{"compound": "amorphous In-Zn oxide (In:Zn = 1:2)", "system": "O atom (bonded to 2 In and 2 Zn; to 2 In and 3 Zn without the defect; 3.31 Å from the defect) at an O vacancy with one H 2.4 Å away (charge -1; as H on metal; the missing O was bonded to 2 In and 2 Zn; the metals nearest to the vacant site are In at 1.8 Å, Zn at 2.2 Å, In at 2.4 Å, Zn at 2.4 Å and Zn at 3.5 Å)", "method": "LAK on r2SCAN geometries", "remark": "such values missed their lab check; a learned potential made the glass; it may ionize in a larger cell; metals trap two of the electrons, and in HSE06 such forms are almost never as stable as charge +1", "¹⁷O quadrupole coupling constant (C_Q) [MHz]": 2.84}
{"compound": "amorphous gallium zinc oxide with an atomic Ga:Zn ratio of 1:2", "system": "O atom (bonded to 1 Ga and 2 Zn; 3.38 Å from the defect) at interstitial H (charge -1; as H on metal; nearest metals Zn at 1.7 Å, Zn at 1.7 Å, Zn at 2.6 Å, Ga at 2.7 Å and Zn at 2.7 Å)", "method": "HSE06 on r2SCAN geometries", "remark": "such values missed their lab check; a learned potential made the glass; usually not the lowest form at this charge", "¹⁷O quadrupole coupling constant (C_Q) [MHz]": 5.09}
{"compound": "amorphous 2:3:1 indium-gallium-zinc oxide", "system": "O atom (bonded to 1 In, 1 Ga and 1 Zn; 2.73 Å from the defect) at an O vacancy (charge +2; the missing O was bonded to 2 In and 1 Ga; nearest metals In at 1.7 Å, Ga at 2.1 Å, In at 2.5 Å, Ga at 2.8 Å and Zn at 3.0 Å)", "method": "r2SCAN", "remark": "such values missed their lab check; a learned potential made the glass; includes a lasting rearrangement of the glass", "¹⁷O quadrupole coupling constant (C_Q) [MHz]": 6.00, "EFG asymmetry parameter η": 0.60}
{"compound": "amorphous 1:3:2 indium-gallium-zinc oxide", "system": "O atom (bonded to 1 In, 1 Ga and 2 Zn; 3.92 Å from the defect) at an O vacancy holding two H (charge 0; as two H on metals; the missing O was bonded to 2 Ga and 2 Zn; nearest metals Zn at 1.9 Å, Ga at 2.0 Å, Ga at 2.1 Å, Zn at 2.4 Å and Zn at 3.4 Å)", "method": "LAK on r2SCAN geometries", "remark": "such values missed their lab check; a learned potential made the glass", "¹⁷O quadrupole coupling constant (C_Q) [MHz]": 3.90}
{"compound": "amorphous indium gallium oxide with an atomic In:Ga ratio of 1:2", "system": "O atom (bonded to 1 In and 2 Ga; 2.53 Å from the defect) at an O vacancy holding one H (charge -1; as H on metal; the missing O was bonded to 1 In and 2 Ga; nearest metals Ga at 1.7 Å, Ga at 1.9 Å, In at 2.2 Å, In at 3.2 Å and Ga at 3.5 Å)", "method": "HSE06 on r2SCAN geometries", "remark": "such values missed their lab check; a learned potential made the glass; the structure isn't a minimum in HSE06; metals trap two of the electrons, and in HSE06 such forms are almost never as stable as charge +1", "¹⁷O quadrupole coupling constant (C_Q) [MHz]": 6.41}
{"compound": "amorphous 1:4:1 indium-gallium-zinc oxide", "system": "O atom (bonded to 2 In and 2 Ga at 1.90 to 2.44 Å), defect-free, quenched sample 7", "method": "HSE06 on r2SCAN geometries", "remark": "such values missed their lab check; a learned potential made the glass", "¹⁷O quadrupole coupling constant (C_Q) [MHz]": 3.69}
{"compound": "amorphous gallium zinc oxide with an atomic Ga:Zn ratio of 1:1", "system": "O atom (bonded to 1 Ga and 2 Zn at 1.82 to 1.95 Å) (the lower in coupling of 2 such), defect-free, quenched sample 6", "method": "r2SCAN", "remark": "such values missed their lab check; a learned potential made the glass", "¹⁷O quadrupole coupling constant (C_Q) [MHz]": 5.49, "EFG asymmetry parameter η": 0.50}
{"compound": "amorphous 5:1:3 indium-gallium-zinc oxide", "system": "O atom (bonded to 2 In and 2 Zn; 2.55 Å from the defect) at interstitial H (charge -1; as H on metal; nearest metals In at 1.8 Å, In at 1.9 Å, Zn at 2.8 Å, Ga at 2.9 Å and Zn at 3.2 Å)", "method": "HSE06 on r2SCAN geometries", "remark": "such values missed their lab check; a learned potential made the glass; usually not the lowest form at this charge", "¹⁷O quadrupole coupling constant (C_Q) [MHz]": -0.96}
{"compound": "amorphous 3:2:1 indium-gallium-zinc oxide", "system": "O atom (bonded to 2 Ga and 1 Zn at 1.81 to 2.03 Å), defect-free, quenched sample 8", "method": "r2SCAN", "remark": "such values missed their lab check; a learned potential made the glass", "¹⁷O quadrupole coupling constant (C_Q) [MHz]": 5.24, "EFG asymmetry parameter η": 0.45}
{"compound": "amorphous indium gallium oxide with an atomic In:Ga ratio of 1:5", "system": "O atom (bonded to 3 Ga; 3.73 Å from the defect) at an O vacancy with one H 3.2 Å away (charge -1; as H on metal; the missing O was bonded to 3 Ga; the metals nearest to the vacant site are Ga at 1.6 Å, In at 1.8 Å, Ga at 2.1 Å, Ga at 3.1 Å and Ga at 3.4 Å)", "method": "HSE06 on r2SCAN geometries", "remark": "such values missed their lab check; a learned potential made the glass; metals trap two of the electrons, and in HSE06 such forms are almost never as stable as charge +1", "¹⁷O quadrupole coupling constant (C_Q) [MHz]": 6.77}
{"compound": "amorphous gallium zinc oxide with an atomic Ga:Zn ratio of 5:1", "system": "O atom (bonded to 2 Ga and 1 Zn; 2.78 Å from the defect) at an O vacancy with one H 3.9 Å away (charge -1; as H on metal; the missing O was bonded to 2 Ga and 2 Zn; the metals nearest to the vacant site are Ga at 1.4 Å, Ga at 1.7 Å, Ga at 2.1 Å, Ga at 3.0 Å and Ga at 3.6 Å)", "method": "r2SCAN", "remark": "such values missed their lab check; a learned potential made the glass; metals trap two of the electrons", "¹⁷O quadrupole coupling constant (C_Q) [MHz]": 4.01, "EFG asymmetry parameter η": 0.46}
{"compound": "amorphous In-Ga-Zn oxide (In:Ga:Zn = 1:1:2)", "system": "O atom (bonded to 1 Ga and 3 Zn; 3.42 Å from the defect) at interstitial H (charge +1; as a hydroxyl; nearest metals Zn at 2.4 Å, Zn at 2.6 Å, Ga at 2.6 Å, In at 2.8 Å and Ga at 2.8 Å)", "method": "r2SCAN", "remark": "such values missed their lab check; a learned potential made the glass", "¹⁷O quadrupole coupling constant (C_Q) [MHz]": 3.72, "EFG asymmetry parameter η": 0.12}
{"compound": "amorphous In-Zn oxide (In:Zn = 5:1)", "system": "O atom (bonded to 3 In; to 4 In without the defect; 2.94 Å from the defect) at an O vacancy (charge +2; the missing O was bonded to 2 In and 1 Zn; nearest metals Zn at 2.3 Å, In at 2.5 Å, In at 2.9 Å, Zn at 3.2 Å and In at 3.2 Å)", "method": "r2SCAN", "remark": "such values missed their lab check; a learned potential made the glass", "¹⁷O quadrupole coupling constant (C_Q) [MHz]": 4.32, "EFG asymmetry parameter η": 0.54}
{"compound": "amorphous In-Ga-Zn oxide (In:Ga:Zn = 3:1:1)", "system": "O atom (bonded to 3 In and 1 Ga; 2.74 Å from the defect) at interstitial H (charge -1; as a hydroxyl; nearest metals In at 2.4 Å, In at 2.7 Å, In at 2.7 Å, In at 3.0 Å and Ga at 3.2 Å)", "method": "r2SCAN", "remark": "such values missed their lab check; a learned potential made the glass; the structure isn't a minimum in HSE06; it may ionize in a larger cell; metals trap two of the electrons, and in HSE06 such forms are almost never as stable as charge +1", "¹⁷O quadrupole coupling constant (C_Q) [MHz]": -2.16, "EFG asymmetry parameter η": 0.61}
{"compound": "amorphous 2:1:1 indium-gallium-zinc oxide", "system": "O atom (bonded to 4 In; 3.47 Å from the defect) at two interstitial H from a split H2 (charge 0; as one H on metal and a hydroxyl; the metals nearest to either H are In at 1.7 Å, Zn at 2.5 Å, Ga at 2.6 Å, In at 2.6 Å and Ga at 3.0 Å)", "method": "HSE06 on r2SCAN geometries", "remark": "such values missed their lab check; a learned potential made the glass; the structure isn't a minimum in HSE06; the sign means little, as η is near 1", "¹⁷O quadrupole coupling constant (C_Q) [MHz]": 2.71}
{"compound": "amorphous indium zinc oxide with an atomic In:Zn ratio of 1:1", "system": "O atom (bonded to 2 In and 2 Zn; 2.70 Å from the defect) (the higher in coupling of 2 such) at an O vacancy with one H 4.6 Å away (charge -1; as H on metal; the missing O was bonded to 3 In and 1 Zn; the metals nearest to the vacant site are In at 1.7 Å, In at 2.3 Å, In at 2.5 Å, In at 2.5 Å and Zn at 3.5 Å)", "method": "LAK on r2SCAN geometries", "remark": "such values missed their lab check; a learned potential made the glass; it may ionize in a larger cell; metals trap two of the electrons, and in HSE06 such forms are almost never as stable as charge +1", "¹⁷O quadrupole coupling constant (C_Q) [MHz]": -1.53}
{"compound": "amorphous In-Zn oxide (In:Zn = 2:1)", "system": "O atom (bonded to 4 In; 2.94 Å from the defect) at an O vacancy (charge 0; the missing O was bonded to 4 In; nearest metals In at 2.0 Å, In at 2.0 Å, In at 2.5 Å, In at 2.6 Å and In at 3.3 Å)", "method": "HSE06 on r2SCAN geometries", "remark": "such values missed their lab check; a learned potential made the glass; it may ionize in a larger cell; includes a lasting rearrangement of the glass", "¹⁷O quadrupole coupling constant (C_Q) [MHz]": 2.30}
{"compound": "amorphous In2O3", "system": "O atom (bonded to 3 In; 3.59 Å from the defect) at an O vacancy holding one H (charge +1; as H on metal; the missing O was bonded to 4 In; nearest metals In at 2.2 Å, In at 2.3 Å, In at 2.3 Å, In at 2.6 Å and In at 3.9 Å)", "method": "LAK on r2SCAN geometries", "remark": "such values missed their lab check; a learned potential made the glass", "¹⁷O quadrupole coupling constant (C_Q) [MHz]": 3.55}
{"compound": "amorphous 2:1:2 indium-gallium-zinc oxide", "system": "O atom (of a hydroxyl; neighbours Zn at 1.99 Å (which has 4 O), Ga at 2.05 Å (6 O), Zn at 2.08 Å (5 O); H at 0.969 Å; 0.97 Å from the defect) at interstitial H (charge +1; as a hydroxyl; nearest metals Zn at 2.3 Å, Ga at 2.5 Å, Zn at 2.5 Å, In at 2.7 Å and Ga at 2.9 Å)", "method": "LAK on r2SCAN geometries", "remark": "such values missed their lab check; a learned potential made the glass", "¹⁷O quadrupole coupling constant (C_Q) [MHz]": -7.16, "EFG asymmetry parameter η": 0.61}
{"compound": "amorphous indium gallium oxide with an atomic In:Ga ratio of 2:1", "system": "O atom (bonded to 4 In; 3.60 Å from the defect) at interstitial H (charge +1; as a hydroxyl; nearest metals In at 2.6 Å, In at 2.8 Å, In at 2.8 Å, Ga at 3.3 Å and In at 3.6 Å)", "method": "LAK on r2SCAN geometries", "remark": "such values missed their lab check; a learned potential made the glass", "¹⁷O quadrupole coupling constant (C_Q) [MHz]": 2.56}
{"compound": "low-density non-crystalline InGaZnO4 (mass density 4.75 g/cm³)", "system": "O atom (bonded to 1 In, 1 Ga and 2 Zn; 3.11 Å from the defect) at an O vacancy (charge +2; the missing O was bonded to 1 In, 1 Ga and 2 Zn; nearest metals Zn at 1.9 Å, Ga at 2.2 Å, In at 2.6 Å, Zn at 2.7 Å and Zn at 3.0 Å)", "method": "r2SCAN", "remark": "such values missed their lab check; a learned potential made the glass; includes a lasting rearrangement of the glass", "¹⁷O quadrupole coupling constant (C_Q) [MHz]": 3.83, "EFG asymmetry parameter η": 0.33}
{"compound": "amorphous 4:1:1 indium-gallium-zinc oxide", "system": "O atom (bonded to 4 In; to 3 In and 1 Ga without the defect; 2.52 Å from the defect) at interstitial H (charge -1; as H on metal; nearest metals Ga at 1.6 Å, In at 2.0 Å, In at 3.1 Å, In at 3.3 Å and In at 3.4 Å)", "method": "LAK on r2SCAN geometries", "remark": "such values missed their lab check; a learned potential made the glass; usually not the lowest form at this charge; includes a lasting rearrangement of the glass", "¹⁷O quadrupole coupling constant (C_Q) [MHz]": -1.38}
{"compound": "amorphous indium zinc oxide with an atomic In:Zn ratio of 1:3", "system": "O atom (bonded to 3 In; to 3 In and 1 Zn without the defect; 3.76 Å from the defect) at an O vacancy holding two H (charge +2; as one H on metal and a hydroxyl; the missing O was bonded to 1 In and 3 Zn; nearest metals In at 1.9 Å, Zn at 2.2 Å, Zn at 2.2 Å, Zn at 2.3 Å and In at 3.3 Å)", "method": "HSE06 on r2SCAN geometries", "remark": "such values missed their lab check; a learned potential made the glass", "¹⁷O quadrupole coupling constant (C_Q) [MHz]": 6.14}
{"compound": "amorphous-phase Ga2O3", "system": "O atom (bonded to 3 Ga at 1.81 to 1.98 Å), defect-free, quenched sample 5", "method": "r2SCAN", "remark": "such values missed their lab check; a learned potential made the glass", "¹⁷O quadrupole coupling constant (C_Q) [MHz]": 5.83, "EFG asymmetry parameter η": 0.43}